Computed values

MoNbTe4 (Pmn21, orthorhombic) | r2SCAN+D4 | volume: 26.3 Å³ per atom
BaB2S (P4/nmm, tetragonal) | r2SCAN+rVV10 | volume: 18.7 Å³ per atom